Calculated properties

amorphous HfO2 with 6.7 OH per nm², reaction O-H* + GaMe3 → O-GaMe2* + CH4 (GaMe3 = trimethylgallium), 1.19 nm² cell, gas at 10 Pa
functional: transition-state theory on r2SCAN+rVV10
remark: not checked against measurements; one patch of a glass that a learned potential made
Ea for desorption of the gaseous product (Arrhenius, 250 °C): 0.11 eV
log10 of the pre-exponential of the product desorption step in s⁻¹ at 250 °C: 12.6
common logarithm of k_des in s⁻¹ for the volatile product at 250 °C: 11.6

fluorinated (0001)-oriented alpha-phase Al2O3, fluorine areal density 10.2×10¹⁴ cm⁻², reaction Al(CO)* + 3 F* → Al vacancy + AlF3(CO)(g) at a top Al atom (originally bonded to 3 F and 3 O), 1.37 nm² supercell with the surface rebuilt
functional: ωB97M-V//r2SCAN+rVV10
remark: not checked against measurements; the starting site has a lower form; the surface has many rebuilt forms, and lower ones may exist
desorption energy (E_des) of the etch product: 4.74 eV

elementary step RhF2* + * → RhF* + F* on Rh(111)
functional: rev-vdW-DF2
remark: this method missed its lab check; no saddle, as the path falls straight to the products
energy of the highest point on the proposed path relative to the adsorbed reactant: 0.40 eV

amorphous InGaZnO4 of low density (5.53 g/cm³), O atom (bonded to 2 In, 1 Ga and 1 Zn; to 1 In, 1 Ga and 1 Zn without the defect; 3.45 Å from the defect) at interstitial H (charge -1; as H on metal; nearest metals In at 1.7 Å, Zn at 2.7 Å, In at 2.7 Å, Zn at 3.9 Å and Ga at 3.9 Å)
functional: LAK on r2SCAN geometries
remark: such values missed their lab check; a learned potential made the glass; usually not the lowest form at this charge; includes a lasting rearrangement of the glass
C_Q(¹⁷O): 3.55 MHz